We ran DFT (r2SCAN) on K5NaP2 (P3m1) and found that its volume is 33.4 Å³/atom.

We ran r2SCAN+D4 on O2Se (Pmc2_1) ((100) biaxial strain, ε∥ = +1.5%, ε⊥ = 0) and found that its onset of strong absorption (10 per μm) is 4.602 eV, its reflectance at 589 nm is 11.90 %, its refractive index at 589 nm is 2.053, its extinction coefficient at 589 nm is 0.000, its refractive index at 193 nm is 2.130 and its extinction coefficient at 193 nm is 1.246. As measured, unstrained O2Se (P42/mbc) has a refractive index of 1.76 (at 589 nm).

We ran DFT-PBEsol on Sr3PbCu2O6 (P-1) (P-1 order with 39% unlike pairs) and found that its formation energy is -1.84 eV/atom.

We ran HSE06+BSE on Be3HgS4 (P-43m) (with the lattice vectors of Be3HgSe4) and found that its refractive index at 589 nm with excitons is 2.717.